{"formula": "Ga-Zn-O in the amorphous phase (Ga:Zn at. ratio 2:1)", "case": "H atom (neighbours Ga at 1.62 Å (which has 3 O), Zn at 1.88 Å (3 O); nearest O at 2.55 and 2.72 Å) at an O vacancy holding one H (charge 0; as H on metal; the missing O was bonded to 2 Ga and 1 Zn; nearest metals Ga at 1.7 Å, Ga at 1.9 Å, Zn at 2.0 Å, Zn at 3.1 Å and Ga at 3.3 Å)", "xc": "HSE06 on r2SCAN geometries", "remark": "not checked against measurements; a learned potential made the glass; it may ionize in a larger cell; this form is never the stable one in HSE06", "isotropic ¹H hyperfine coupling [MHz]": 89, "principal ¹H hyperfine value (smallest in size) [MHz]": 84.0, "principal ¹H hyperfine value (middle in size) [MHz]": 86.0, "principal ¹H hyperfine value (largest in size) [MHz]": 96.0}
{"formula": "low-density amorphous InGaZnO4 (4.75 g/cm³)", "case": "H that isn't a hydroxyl's at an O vacancy holding one H (charge 0; with one electron trapped on metals)", "xc": "HSE06 on r2SCAN geometries", "remark": "not checked against measurements; a learned potential made the glass; such forms are almost never the stable ones; some sites may ionize in a larger cell; some sites have a separate and much higher structure than the next lower charge's", "isotropic ¹H hyperfine coupling (mean over the 6 sites where it's bonded to 1 In and 1 Ga) [MHz]": 22, "isotropic ¹H hyperfine coupling (mean over the 5 sites where it's bonded to 1 In and 1 Zn) [MHz]": 38}